Simulation summary

Compound  Space group  Functional  Remark  Formation energy [eV per atom]  experiment
ReTcB4  C2/m  PBEsol  -  -0.5  -
W3TiSe6Te2  Pmm2, #25  PBE+D3(BJ)  -  -0.5  -
NiCu3As2  P-4m2, #115  LDA  -  -0.1  -
La4AgCoO8  Cmmm, #65  PBE+U  -  -2.9  -
Zn6S2Se3Te  P3m1  PBEsol  -  -0.6  -
Ta2TiVC4  P2/m, #10  r2SCAN  doubtful: it includes the strain energy of another functional's geometry  -0.8  -
PtPdSi2  Pmn21, #31  MACE-MPA-0 (machine-learned potential)  -  -0.6  -
AuGaO2  P4/mmm, #123  r2SCAN  doubtful: it includes the strain energy of another functional's geometry  -0.5  -
Co2GeSi  P4/mmm, #123  PBE  -  -0.2  -
Ba3Mn4Pt4  Cmcm, #63  PBE  -  -0.3  -
Cr2O3F  Amm2, #38  PBE+U  -  -2.3  -
yttrium monoaluminate  R3, #146  SevenNet-l3i5 (machine-learned potential)  -  -3.1  YAlO3 (perovskite, Pnma): formation enthalpy = -1813.4 kJ/mol (298 K)
HfNb3O8  C222, #21  LDA  doubtful: it includes the strain energy of another functional's geometry  -3.1  -
SrLaFeO4  Cmcm, #63  PBE+U  -  -2.9  -
Cu4Zn4AsP3  P-43m, #215  PBE  -  -0.1  -
MgSnO2  P4mm  PBEsol+D3  doubtful: it includes the strain energy of another functional's geometry  -1.8  -